At the r2SCAN+rVV10 level, the reaction Zn* + Cl* + H(Me2amd)(g) → Zn(Me2amd)* + HCl(g) (Me2amd = N,N'-dimethylacetamidinate) at a top Zn atom (originally bonded to 4 Cl) on exposed (100) plane of delta-phase ZnCl2 (1.82 nm² cell) (remark: not checked against measurements) shows a ligand uptake energy (negative = exothermic) of 0.29 eV. According to HSE06-D3(BJ)//r2SCAN+rVV10, the reaction Hf* + F* + Ga(NMe2)3(g) → Hf(NMe2)* + GaF(NMe2)2(g) at a top Hf atom (originally bonded to 6 F) on HfF4(100) (1.52 nm² cell) (remark: not checked against measurements) has a ligand uptake energy (negative = exothermic) of -0.06 eV. At the RPBE//r2SCAN+rVV10 level, the reaction ZrCl* + F* + HCl(g) → ZrCl2* + HF(g) at a top Zr atom (originally bonded to 6 F) on β-ZrF4 (100) surface (1.54 nm² cell) (remark: not checked against measurements) shows a ligand uptake energy (negative = exothermic) of 0.61 eV. At the ωB97M-V//r2SCAN+rVV10 level, the reaction AlI* + F* + HI(g) → AlI2* + HF(g) at a top Al atom (originally bonded to 3 O and 3 F) on fluorinated α-Al2O3(0001), with 15.3 F per nm² (1.37 nm² cell) (remark: not checked against measurements) shows a ligand uptake energy (negative = exothermic) of 1.90 eV.